Q: What does DFT-PBE give for KAsO₃ in Fd-3m (P = 4 GPa) (remark: doubtful: the gap is so narrow that the bands may be crossed or inverted)?
A: The calculated band gap is 0.02 eV.

Task: estimate the DFT (LDA) result for Pb₆S₅Se in P-3m1 (remark: without LO-TO splitting).
Answer: highest zone-center phonon frequency 235 cm-1

Q: What does DFT-PBEsol give for orthorhombic MgSiN₂ in Pna2₁?
A: The calculated band gap is 4.06 eV.
In experiments on it, the band gap is 5.6 eV (X-ray emission and absorption).

Q: What does DFT-PBEsol give for Ba₃ZrNb₂O₉ in P4/mmm?
A: The density of states within about 0.4 eV of the Fermi level is 0.177 states/eV per atom.

Task: estimate the AM05 result for In₂ScAlN₄ in Cm (under uniaxial strain of +2% in the [100] direction).
Answer: hole mass (harmonic mean over directions) 1.725 m_e, energy relative to the unstrained cell 2.707 meV/atom and uniaxial stress, positive in tension 3.283 GPa

Q: What does r2SCAN+rVV10 give for a two-dimensional structure of WHfTe₄?
A: The density of states within about 0.2 eV of the Fermi level is 0.587 states/eV per atom.

Q: What does r2SCAN+rVV10 give for TiSnS₄ in P-3m1 (+1.6% equibiaxial strain in (0001))?
A: The calculated smallest direct gap is 0.747 eV.

Q: What does SevenNet-0 (machine-learned potential) give for L10 NiFe (under uniaxial strain of -1.6% in the [001] direction)?
A: The lowest optical phonon at the zone centre (negative if imaginary) is 178.7 cm⁻¹.

Task: estimate the DFT-PBEsol result for La₂RuAlO₆ in P4/mmm (P = 12 GPa).
Answer: net magnetic moment 0.01 μB/atom

Task: estimate the DFT-PBEsol result for Cd₂SeTe in R3m (biaxially strained by +3% in the (0001) plane, cell otherwise fixed).
Answer: mean distance to the nearest neighbour 2.729 Å, shortest distance from Cd to its first shell of neighbours 2.668 Å and longest distance from Cd to its first shell of neighbours 2.849 Å

Task: estimate the PET-OMat-S (machine-learned potential) result for In₃AsSb₂ in Imm2 (P = 4 GPa).
Answer: lowest optical phonon at the zone centre (negative if imaginary) 29.91 cm⁻¹

Task: estimate the GFN1-xTB (tight binding) result for Co₃PtSi₄ in R3.
Answer: volume 12.6 Å³/atom